Within r²SCAN+rVV10, the reaction NH3(g) → NH2* + H* (dissociative adsorption; NH2 goes to the Si atom and H to the Ge atom) at the two atoms of one dimer (bare Si and bare Ge) on H/Si(001)-(2×1), H-covered everywhere but the reaction site (2.36 nm² simulation cell) is found to have a d(N–Si) at the TS (bond formed) of 1.84 angstrom, a d(H–Ge) at the TS (bond formed) of 1.81 angstrom, a transition-state interatomic distance of the N–H bond broken in the reaction of 1.46 angstrom and a lower bound on the size of the imaginary frequency along the reaction coordinate at the TS of 1312 1/cm.